{"compound": "TaHfB4", "space_group": "Immm, orthorhombic", "method": "r2SCAN meta-GGA", "heat of formation [eV per atom]": -0.88}
{"compound": "ordered AlAs0.25Sb0.75", "space_group": "P3m1, trigonal", "method": "GW (G0W0@PBE)", "theoretical lowest direct band-gap energy E_dir [eV]": 0.976}
{"compound": "Mg3GeO", "space_group": "Pm-3m, cubic", "method": "r2SCAN meta-GGA", "V/N [A^3/atom]": 14.8}
{"compound": "LuGaAl2O6", "space_group": "R3m", "method": "r²SCAN+D3(BJ)", "heat of formation [eV per atom]": -3.01}
{"compound": "Nb2Hf2N3", "space_group": "I4/mmm, tetragonal", "method": "PBEsol+DMFT", "highest long-lived on-site d-electron moment in the paramagnetic (PM) phase [μ_B]": 0.083, "maximum instantaneous local moment of a d shell [μ_B]": 1.658, "mass enhancement m*/m": 1.072}
{"compound": "CuSr2O4", "space_group": "I4/mmm, tetragonal", "system": "P = 4 GPa", "method": "PET-MAD-S 1.6 (machine-learned potential)", "lowest zone-center optical phonon frequency (negative if imaginary) [cm-1]": 136.4}
{"compound": "PbSnTeSe", "space_group": "P21/m", "system": "+1.2% shear strain between [100] and [010]", "method": "DFT (PBEsol)", "E_strain [meV atom⁻¹]": 0.395, "shear stress τ [GPa]": 0.355}
{"compound": "Hf2RuN3", "space_group": "Immm", "method": "DFT (PBEsol)", "Debye characteristic temperature from elastic data [K]": 382.8}